Calculated properties

Crystal	Symmetry	Theory	Transverse sound velocity vt of the polycrystalline aggregate [km s⁻¹]	Debye temperature (elastic) [K]
ordered Mg3Si0.5Ge1.5	#71	SevenNet-l3i5 (machine-learned potential)	1.971	244.6